formula & space group & system & functional & remark & result \\
\hline
CSi$_{2}$ & P3m1, no. 156 & - & DFT (LDA) & - & density ρ 3.008 g/cm³; average nearest-neighbor distance 1.926 Å; lattice constant a 3.182 Å; lattice constant c 17.17 Å; ⟨d⟩ from the C site to its 4 NNs 1.918 Å \\
VSn4S9Se & P3m1 & -2.4% biaxial strain in the (0001) plane & DFT (PBEsol) & - & net magnetic moment μ 0.07 μ_B/atom \\
Ba2ZrPbO6 & Fm-3m & - & DFT (r2SCAN) & doubtful & hole eff. mass (directional harmonic avg.) 1.305 m₀ \\
CPb$_{3}$ & Pm, no. 6 & uniaxial [100] strain of -1.2% & DFT (PBEsol) & - & density of states N(E) averaged over approximately E$_{F}$ ± 0.4 eV 0.382 states/eV per atom; energy relative to the unstrained structure 0.276 meV/atom; applied uniaxial stress (σ > 0 for tension) -0.234 GPa \\
platinum germanide (Pt$_{3}$Ge$_{2}$) & Cmcm, no. 63 & uniaxial [010] strain of -1.2% & SevenNet-0 (machine-learned potential) & - & energy relative to the unstrained structure 0.780 meV/atom; applied uniaxial stress (σ > 0 for tension) -1.264 GPa \\
Ag$_{2}$CoSn intermetallic & P4/nmm, no. 129 & - & WC & - & density of states N(E) averaged over approximately E$_{F}$ ± 0.2 eV 0.460 states/eV per atom \\
Bi$_{4}$S$_{3}$Te$_{3}$ & C2/m, no. 12 & - & r2SCAN+D3(BJ) & - & average distance from the Bi site to its first coordination shell 2.929 Å \\
MnFeCo$_{2}$Ni$_{4}$ intermetallic & Pmm2, no. 25 & (010) plane strained biaxially by +0.5% & DFT (PBE) & - & calculated E$_{g}$ 0.00 eV \\
cubic perovskite potassium magnesium fluoride & - & (001) plane strained biaxially by +2.4% & GW (G0W0@PBE) & - & calculated minimum direct band gap 11.13 eV \\
FeNiAsBr & P3m1, no. 156 & - & DFT (PBEsol) & - & V/N 16.0 Å³ per atom \\
AgCu$_{2}$Au intermetallic & P3m1, no. 156 & - & MACE-MPA-0 (machine-learned potential) & - & V/N 15.3 Å³ per atom \\
cubic perovskite CsHgF3 & Pm-3m & +2% biaxial strain in the (001) plane & DFT (PBE) & - & density ρ 6.206 g/cm³; average nearest-neighbor distance 2.535 Å; min. Cs–1NN distance 3.312 Å; longest Cs bond length in the first coordination shell 3.370 Å; lattice strain perpendicular to the (001) planes -1.572 % \\
Fe$_{7}$Co intermetallic & Im$\bar{3}$m, no. 229 & - & DFT (PBE) & - & density of states N(E) averaged over approximately E$_{F}$ ± 0.2 eV 0.739 states/eV per atom; spin polarization near the Fermi level 30.25 %; maximum site-projected spin moment 2.477 μB \\
Cu$_{3}$NbS$_{2}$Te$_{2}$ & Cmm2, no. 35 & - & DFT (PBE) & - & V/N 22.9 Å³ per atom \\
Ba$_{4}$Cu$_{2}$O$_{3}$S$_{3}$ & Cm, no. 8 & - & DFT (PBE) & - & V/N 22.3 Å³ per atom \\
hafnium tin carbide (HfSnC$_{2}$) & Cm, no. 8 & [010], [001] shear strain component = +1.5% & PET-OMAD-S+D3(BJ) (machine-learned potential) & - & energy relative to the unstrained structure 0.774 meV/atom; shear component of the stress tensor 1.067 GPa \\
Ge$_{7}$C & P3m1, no. 156 & - & DFT (LDA) & - & V/N 19.8 Å³ per atom \\
HfZrCN & P3m1 & on the lattice of HfMoCN & DFT (PBE) & - & average nearest-neighbor distance 2.246 Å; ⟨d⟩ from the Zr site to its 6 NNs 2.269 Å \\
hafnium zirconium titanium oxide (HfZr$_{2}$TiO$_{8}$) & Cm, no. 8 & uniaxially strained by +2.25% along [100], zero transverse strain & DFT (PBE) & - & calculated E$_{g}$ 2.89 eV \\
SnSeTe & - & isolated sheet, using the MoSeTe cell parameters & DFT (PBEsol) & - & average nearest-neighbor distance 2.951 Å; thickness d from the bottommost to the topmost atom 5.002 Å; ⟨d⟩ from the Sn site to its 6 NNs 3.057 Å \\
CrB-type calcium monosilicide & - & - & DFT (PBEsol) & - & longest Si bond length in the first coordination shell 2.431 Å \\
SiGe$_{7}$ & P$\bar{4}$3m, no. 215 & (111) plane strained biaxially by +1.6% & DFT (LDA) & - & energy relative to the unstrained structure 6.231 meV/atom; average in-plane stress (tensile positive) 2.811 GPa \\
TaSi3C4 & P3m1 & - & DFT (PBE) & - & bulk elastic modulus 205 GPa \\
Ga$_{2}$AlSb$_{2}$As & P3m1, no. 156 & - & GW (G0W0@PBE) & - & calculated minimum direct band gap 0.837 eV \\